Computed values

Ta₂Co (No. 140), biaxial ε∥ = -2%, (001) plane by PBEsol+DMFT -> max. long-lived d moment (PM state) 0.089 Bohr magnetons, instantaneous d-shell moment (maximum over sites) 1.424 Bohr magnetons, quasiparticle mass renormalisation 1.067
Ta₂Mn₂IrRh₃ (No. 69) by PBEsol+DMFT -> max. long-lived d moment (PM state) 2.518 Bohr magnetons, instantaneous d-shell moment (maximum over sites) 2.985 Bohr magnetons
HgMn₃STe₃ (No. 38) by PBEsol+DMFT (remark: not the ground state) -> max. long-lived d moment (PM state) 4.400 Bohr magnetons, instantaneous d-shell moment (maximum over sites) 4.449 Bohr magnetons
Cs₂CoCl₅F (No. 107) by PBEsol+DMFT -> max. long-lived d moment (PM state) 1.088 Bohr magnetons, instantaneous d-shell moment (maximum over sites) 1.611 Bohr magnetons
CdI2-type TiTe₂ by PBEsol+DMFT -> max. long-lived d moment (PM state) 0.127 Bohr magnetons, instantaneous d-shell moment (maximum over sites) 1.545 Bohr magnetons, quasiparticle mass renormalisation 1.149
Ti₃PbB (No. 221) by PBEsol+DMFT -> max. long-lived d moment (PM state) 0.221 Bohr magnetons, instantaneous d-shell moment (maximum over sites) 1.633 Bohr magnetons, quasiparticle mass renormalisation 1.284
Tl₂Ti₂O₇ (No. 12) by PBEsol+DMFT -> max. long-lived d moment (PM state) 0.000 Bohr magnetons, instantaneous d-shell moment (maximum over sites) 1.196 Bohr magnetons
RhPdO2 (R-3m), -3% uniaxial strain along [11-20], other dimensions held by PBEsol+DMFT -> max. long-lived d moment (PM state) 0.097 Bohr magnetons, instantaneous d-shell moment (maximum over sites) 1.031 Bohr magnetons, quasiparticle mass renormalisation 1.250
Ti₃S₂Se₄ (No. 164) by PBEsol+DMFT -> max. long-lived d moment (PM state) 0.000 Bohr magnetons, instantaneous d-shell moment (maximum over sites) 1.477 Bohr magnetons, quasiparticle mass renormalisation 1.052
VCr₂W₃Pt₆ (No. 12) by PBEsol+DMFT -> max. long-lived d moment (PM state) 1.870 Bohr magnetons, instantaneous d-shell moment (maximum over sites) 2.688 Bohr magnetons, quasiparticle mass renormalisation 2.376
Ti₂Zr₂BiSb (No. 63) by PBEsol+DMFT -> max. long-lived d moment (PM state) 0.422 Bohr magnetons, instantaneous d-shell moment (maximum over sites) 1.743 Bohr magnetons, quasiparticle mass renormalisation 1.256
Ti₃PtS₃Se₅ (No. 156) by PBEsol+DMFT -> max. long-lived d moment (PM state) 0.070 Bohr magnetons, instantaneous d-shell moment (maximum over sites) 1.471 Bohr magnetons, quasiparticle mass renormalisation 1.105